DFT results

CaZnSn (F-43m, No. 216), gallium incorporated on the tin sublattice, 1 in 8 / PBEsol / substitution energy: 0.7 eV
Ta2NbW5 (P-4m2), Sc substituting for Nb, 1 in 4 / BEEF-vdW (remark: doubtful: it includes the strain energy of another functional's geometry) / substitution energy: 1.1 eV
scheelite-type ZrSiO4, lanthanum incorporated on the zirconium sublattice, 1 in 4 / BLYP (remark: doubtful: it includes the strain energy of another functional's geometry) / substitution energy: 2.5 eV
Bi2Pd (Pa-3), Sn substituting for Bi, 1 in 16 / PBEsol / substitution energy: -0.1 eV
Sn5Ge4Si3 (Cm, No. 8), thallium incorporated on the tin sublattice (next to 1 Ge and 3 Sn), 1 in 15 / HSE06 (remark: doubtful: it includes the strain energy of another functional's geometry) / substitution energy: 0.8 eV
orthorhombic Pt3Si, zinc incorporated on the platinum sublattice (site 2 of 2), 1 in 24 / MS-B86bl (remark: doubtful: it includes the strain energy of another functional's geometry) / substitution energy: 0.4 eV
La6RhCo (R-3, No. 148), ruthenium incorporated on the rhodium sublattice, 1 in 4 / r2SCAN / substitution energy: 0.7 eV
TlSbP2S6 (P21, No. 4), cadmium incorporated on the thallium sublattice, 1 in 4 / r2SCAN+rVV10 (remark: doubtful: it includes the strain energy of another functional's geometry) / substitution energy: 1.2 eV
KNa2CrO4 (I-42m, No. 121), barium incorporated on the potassium sublattice, 1 in 4 / MS1 (remark: doubtful: it includes the strain energy of another functional's geometry) / substitution energy: -2.3 eV
epsilon-InSe, sodium incorporated on the selenium sublattice (site 2 of 2), 1 in 16 / r2SCAN+D3(BJ) / substitution energy: 1.7 eV
Cd6ZnS2Se5 (R3m, No. 160), indium incorporated on the cadmium sublattice (site 1 of 6), 1 in 24 / BEEF-vdW (remark: doubtful: it includes the strain energy of another functional's geometry) / substitution energy: 0.6 eV
Sn4GeSi3 (Amm2), Al substituting for Ge, 1 in 4 / PET-OMAD-S+D3(BJ) (machine-learned potential) / substitution energy: 0.6 eV
SrLaAuIn (F-43m), Ca substituting for La, 1 in 8 / r2SCAN / substitution energy: 0.3 eV
Mo5RuAgAl (Pmm2, No. 25), tin incorporated on the aluminum sublattice, 1 in 4 / r2SCAN+rVV10 / substitution energy: 1.2 eV
Cd2Hg3Zn2Te7 (P1, No. 1), lithium incorporated on the mercury sublattice (site 3 of 3), 1 in 6 / r2SCAN / substitution energy: -0.9 eV
breyite (CaSiO3), sodium incorporated on the calcium sublattice (site 3 of 3), 1 in 6 / r2SCAN / substitution energy: 5.3 eV
CdBi2 (I4122, No. 98), gallium incorporated on the cadmium sublattice, 1 in 8 / r2SCAN+SOC (remark: doubtful: it includes the strain energy of another functional's geometry) / substitution energy: 0.3 eV
InSiTe3 (P-31m, No. 162), lutetium incorporated on the indium sublattice, 1 in 6 / HSE06+D3(BJ) (remark: doubtful: it includes the strain energy of another functional's geometry) / substitution energy: -2.9 eV
cubic perovskite SrSiO3, gold incorporated on the silicon sublattice, 1 in 8 / PBEsol / substitution energy: 10.6 eV
Y8BTe4S3 (R-3m, No. 166), selenium incorporated on the sulfur sublattice, 1 in 6 / LDA (remark: doubtful: it includes the strain energy of another functional's geometry) / substitution energy: 0.8 eV
Ag2Te2S (P-1), Bi substituting for Te (next to 3 Ag and 1 Te), 1 in 12 / HSE06 / substitution energy: 0.3 eV
auricupride (AuCu3), silver incorporated on the copper sublattice, 1 in 24 / r2SCAN / substitution energy: 0.3 eV
Y5Ge3 (P63/mcm), Hf substituting for Y (8-fold site), 1 in 20 / r2SCAN+SOC (remark: doubtful: it includes the strain energy of another functional's geometry) / substitution energy: 0.9 eV
NbPd2Al (P4/mmm), Hg substituting for Al, 1 in 8 / r2SCAN+SOC / substitution energy: 2.0 eV
alpha-Ta2C, ruthenium incorporated on the tantalum sublattice, 1 in 18 / r2SCAN / substitution energy: 1.9 eV
ZnIn2 (Fm-3m, No. 225), cadmium incorporated on the indium sublattice, 1 in 16 / r2SCAN / substitution energy: 0.0 eV
Ti4AuInC2 (P-6m2, No. 187), lead incorporated on the indium sublattice, 1 in 4 / r2SCAN / substitution energy: 0.3 eV
hexagonal FeGe, rhodium incorporated on the germanium sublattice (site 2 of 2), 1 in 18 / HSE06 (remark: doubtful: it includes the strain energy of another functional's geometry) / substitution energy: 0.0 eV
Pd2B (Pnnm, No. 58), cadmium incorporated on the palladium sublattice, 1 in 16 / MACE-MPA-0 (machine-learned potential) (remark: doubtful: it relaxed to a cell whose proportions differ from the given one's by over 8%) / substitution energy: 1.4 eV
enargite-type Cu3SbS4, germanium incorporated on the copper sublattice (site 2 of 2), 1 in 12 / PET-OMAD-S (machine-learned potential) / substitution energy: 0.3 eV
Mg3AuN (Pm-3m, No. 221), chlorine incorporated on the nitrogen sublattice, 1 in 8 / LDA (remark: doubtful: it includes the strain energy of another functional's geometry) / substitution energy: 2.8 eV
Sr2Rh4BiSb3 (C222, No. 21), cadmium incorporated on the antimony sublattice (5-fold site), 1 in 9 / PBEsol / substitution energy: 1.5 eV